Simulation summary

We ran MS-PBEl on ordered Mg<sub>0.25</sub>Cd<sub>1.75</sub>Si (space group P-43m) and found that its electronic density of states near the Fermi level (within about 0.4 eV) is 0.200 states/eV per atom and its mixing enthalpy with respect to Fm-3m Mg<sub>2</sub>Si and Fm-3m Cd<sub>2</sub>Si is -5.367 meV/atom.

We ran MACE-MPA-0 (machine-learned potential) on a neutral N self-interstitial (N<sub>i</sub>) in AlInScN<sub>3</sub> (space group P3m1) (48-atom supercell, referenced to the pure elements) (remark: doubtful) and found that its defect formation enthalpy ΔH<sub>f</sub> is 2.0 eV.

We ran r2SCAN on a neutral N interstitial in CaNiCuSi2 (space group I-4m2) (25-atom cell) and found that its largest displacement magnitude among host-lattice atoms is 0.467 Å.

We ran HSE06 on Zn7S2Se5 (space group Cm) and found that its calculated largest energy gap near the Fermi level is 2.488 eV and its calculated E<sub>LUMO</sub> − E<sub>HOMO</sub> is 2.488 eV.

When the (110) facet of Pt<sub>4</sub>Mo (space group I4/mmm) (5.8 Å thin film) is calculated with PBEsol, the work function is 5.3 eV.

We ran LDA on Sn substituting for As in CuGa2AsSe2 (space group I-4m2) (1 in 9) (remark: doubtful: it includes the strain energy of another functional's geometry) and found that its energy of substitution is 1.4 eV.

When Te replacing P (TeP) (site 1 of 3) in tetragonal zinc phosphide (1 out of 16) is calculated with r2SCAN+SOC, the calculated largest energy gap near the Fermi level is 0.640 eV and the calculated E<sub>LUMO</sub> − E<sub>HOMO</sub> is 0.000 eV. Experiment gives undoped Zn3P2 (P42/nmc) a band gap of 1.5 eV.

When the (100) facet of Pt<sub>3</sub>Si (space group Pnma) (11.0 Å thin film) is calculated with HSE06, the calculated band gap is 0.0 eV.

When N replacing P (N<sub>P</sub>) in VY<sub>2</sub>PO<sub>8</sub> (space group I-4m2) (1 out of 4) is calculated with DD-RSH-CAM, the calculated largest energy gap near the Fermi level is 6.203 eV and the calculated E<sub>LUMO</sub> − E<sub>HOMO</sub> is 6.203 eV.

When the (010) facet of Cd<sub>3</sub>PbS<sub>4</sub> (space group Cm) (8.4 Å thin film) is calculated with PBEsol, the ionization energy is 5.3 eV.

When the (100) surface of ZnIn2GeN4 (space group I-42m) (7.1 Å film) is calculated with r2SCAN, the surface energy σ is 2.6 J/m2.

When ordered Mg<sub>0.125</sub>Cd<sub>0.875</sub>Te (space group Fmm2) is calculated with HSE06, the calculated largest energy gap near the Fermi level is 1.715 eV and the calculated E<sub>LUMO</sub> − E<sub>HOMO</sub> is 1.715 eV.

When P replacing N (PN) (site 4 of 4) in ordered In<sub>0.75</sub>Al<sub>0.25</sub>N (space group Pc) (1 out of 16) is calculated with PBEsol+D3(BJ), the calculated largest energy gap near the Fermi level is 0.353 eV and the calculated E<sub>LUMO</sub> − E<sub>HOMO</sub> is 0.353 eV.

When the (110) facet of CoRhMgSi (space group F-43m) (6.2 Å thin film) is calculated with LDA, the electronic density of states near the Fermi level (within about 0.2 eV) is 0.704 states/eV per atom.

We ran PBEsol on neutral Si on the Zr site (SiZr) in Ru<sub>2</sub>ZrSi<sub>2</sub> (space group I4/mmm) (25-atom supercell, referenced to the pure elements) and found that its defect formation enthalpy ΔH<sub>f</sub> is 3.6 eV.

We ran optB88-vdW on a neutral W vacancy (site 1 of 2) in TaW3S8 (space group Imm2) (24-atom cell) and found that its electronic density of states near the Fermi level (within about 0.4 eV) is 0.384 states/eV per atom.

We ran HSE06 on the (100) surface of SrGaSb (space group Pnma) (12.1 Å film) and found that its work function is 4.0 eV.

When Bi<sub>3</sub>ScO<sub>6</sub> (space group P2<sub>1</sub>/c) is calculated with r2SCAN, the formation energy per atom is -1.9 eV/atom.

When a neutral Ge vacancy defect (VGe) in GaMg<sub>2</sub>Ge (space group P2<sub>1</sub>/m) (32-atom supercell, referenced to the pure elements) is calculated with SG4 (remark: doubtful: it includes the strain energy of another functional's geometry), the defect formation enthalpy ΔH<sub>f</sub> is 1.1 eV.

We ran r2SCAN on a neutral Pb vacancy (site 3 of 3) in Pb5SnS6 (space group C2/m) (36-atom cell, from the pure elements) (remark: doubtful) and found that its defect formation enthalpy ΔH<sub>f</sub> is 1.8 eV.

When Ti replacing Fe (TiFe) (15-fold site) in xifengite (Fe<sub>5</sub>Si<sub>3</sub>) (1 out of 20) is calculated with r2SCAN+rVV10, the energy of substitution is -1.2 eV.

When Ta2VO6 (space group C2/m) is calculated with TM (remark: doubtful: it includes the strain energy of another functional's geometry), the formation energy per atom is -2.6 eV/atom.

When the (110) surface of Ge5Si (space group C2/m) (7.6 Å film, hydrogen-capped) is calculated with mBEEF (remark: doubtful: the k-points may have missed a band edge, or a crossing of bands), the electron affinity χ is 3.1 eV.

When ScAuCuGa (space group F-43m) is calculated with LDA, the electronic density of states near the Fermi level (within about 0.2 eV) is 0.381 states/eV per atom and the avg. Fermi velocity v<sub>F</sub> is 6.261 10⁵ m/s.

When AlCu<sub>5</sub>Ni<sub>2</sub>Pt<sub>2</sub> (space group C2) is calculated with r2SCAN, the electronic density of states near the Fermi level (within about 0.2 eV) is 0.517 states/eV per atom.

We ran PBEsol on neutral Sc on the Mo site (ScMo) in MoSc<sub>2</sub>CaO<sub>6</sub> (space group R3) (40 atoms/cell) and found that its net spin magnetic moment per cell is 5 Bohr magnetons and its maximum local spin moment is 0.924 Bohr magnetons.

We ran r2SCAN on As substituting for S in a sheet of TaS2 (7.14% As) (remark: doubtful: the cells may differ in a second way, such as a distortion that only some of them made, so their differences needn't come from the stated change) and found that its electronic density of states near the Fermi level (within about 0.4 eV) is 0.506 states/eV per atom.

When a neutral In vacancy defect (VIn) (site 1 of 4) in In<sub>9</sub>Y<sub>2</sub>Mg (space group P4/mmm) (24-atom supercell, referenced to the pure elements) is calculated with r2SCAN+SOC (remark: doubtful: it includes the strain energy of another functional's geometry), the defect formation enthalpy ΔH<sub>f</sub> is 0.4 eV.

We ran vdW-DF-cx on the (100) surface of Ta3Mo (space group Pmma) (9.2 Å film) (remark: doubtful: it includes the strain energy of another functional's geometry) and found that its surface energy σ is 3.0 J/m2.

We ran HSE06 on Al<sub>3</sub>Co<sub>2</sub>Ti (space group P4/mmm) and found that its calculated band gap is 0.0 eV.

We ran PBEsol on ZnRhY<sub>6</sub> (space group C2/m) and found that its electronic density of states near the Fermi level (within about 0.4 eV) is 1.223 states/eV per atom.

We ran HSE06 on Cs2RuO2Cl4 (space group I4/mmm) and found that its formation energy per atom is -1.3 eV/atom.